DFT results

Crystal & Symmetry & Case & Method & Remark & Result \\
\hline
Be₂Al₃BS₈ & No. 81 & - & LDA & - & reflectance at a wavelength of 58.4 nm from time-dependent density functional theory 12.6 %; reflectance at a wavelength of 30.4 nm from time-dependent density functional theory 0.28 %; TD-DFT optical penetration depth δ_p at λ = 58.4 nm 17.9 nm; TD-DFT optical penetration depth δ_p at λ = 30.4 nm 278.4 nm \\
CdSiSb2 & I-42d & temperature: 300 & Boltzmann equation in PET-MAD, on a structure that the potential relaxed and DFT didn't & - & mean LTC at 300 K (phonon Boltzmann equation, machine-learned force field) 7.87 W/(m K); phonon thermal conductivity in the direction of highest conductivity at 300 K from Boltzmann transport calculations with an ML potential 8.07 W/(m K); lattice contribution to the thermal conductivity at 300 K, minimized over direction (Boltzmann equation, ML interatomic potential) 7.48 W/(m K); ratio of κ_L along the most conductive direction to that along the least conductive at 300 K (Boltzmann transport, ML interatomic potential) 1.08; average lattice thermal conductivity without isotope scattering at 300 K from the Boltzmann transport equation with a machine-learned interatomic potential 8.02 W/(m K); mode-averaged relative phonon linewidth ⟨Γ/ω⟩ (MLFF + BTE, 300 K) 0.70 % \\
Fe₂CoRh & No. 225 & - & phonons alone in PBEsol, with the spins held in order, at 300 K & - & ρ_ph(300 K) 3.92 uOhm cm; phonon-limited electron mean free path at 300 K 53.9 nm \\
HgAs2 & P41212 & - & r²SCAN & - & B_0 48 GPa \\
CuZn₂AlSe₄ & No. 121 & - & r²SCAN & - & net magnetic moment μ 0.00 μ_B/atom \\
TmSiO & No. 166 & - & r²SCAN & 4f moments left out & net magnetic moment μ 0.00 μ_B/atom \\
CsSiAsTe & No. 186 & temperature: 300 & Boltzmann equation in r2SCAN & - & direction-averaged lattice contribution to the thermal conductivity at 300 K from Boltzmann transport theory at the r2SCAN level 0.84 W/(m K); lowest principal lattice thermal conductivity at 300 K from the phonon Boltzmann equation with r2SCAN force constants 0.34 W/(m K); ratio of maximum to minimum directional lattice thermal conductivity at 300 K from the Boltzmann transport equation with the r2SCAN functional 5.38; mean fractional phonon linewidth ⟨Γ/ω⟩ at T = 300 K from r²SCAN 2.9 %; proportion of the phonon thermal conductivity due to interband tunnelling at 300 K in r2SCAN 12 % \\
LiSi2As3 & Cmc21 & - & HISS & - & computed HISS band gap 2.01 eV; computed E_g^dir − E_g (HISS) 0.32 eV \\
Si3As11 & Pm & gap: HSE06, wavelength: 589, thickness: 500 & r²SCAN & - & computed Kane energy parameter of the lowest vertical band-to-band transition 0.81 eV \\
Ag₄PbP₁₂ & No. 14 & - & r²SCAN & - & V/N 20.5 Å3/atom \\
K₂SiS₄ & No. 12 & - & HSE & - & computed band-gap energy 3.46 eV \\
SrNiO₃ (strontium nickelate) & No. 155 & (01-18) surface, NSP calculation & r2SCAN+U+rVV10 & - & surface energy 1.72 J m-2 \\
Pb₂FeTaO₆ (lead iron tantalate) & No. 107 & (110) surface & r²SCAN & - & surface energy 0.84 J m-2 \\
ZnAl2SnAs4 & I-4 & carriers: electrons & PBEsol, with HSE06's band energies & - & electron mobility μ_e along the most favorable axis, from full electron–phonon matrix elements 1800 cm²/(V s); ab-plane electron mobility μ_e for tetragonal, trigonal or hexagonal symmetry 1800 cm²/(V s); μ(m*_DOS/m_0)^(3/2) for electrons 360 cm²/(V s); electron momentum relaxation time 180 fs; magnitude of the Seebeck coefficient at an electron concentration of 10¹⁸ cm⁻³ in that model 320 μV/K; electron density-of-states effective mass (HSE06) 0.35 m₀ \\
As₂Cl₅ & No. 2 & - & DD-RSH-CAM with spin-orbit coupling & - & computed DD-RSH-CAM direct–fundamental gap difference E_g,dir − E_g 0.02 eV \\
ThZnSbN & No. 129 & - & HSE & - & computed band-gap energy 0.46 eV \\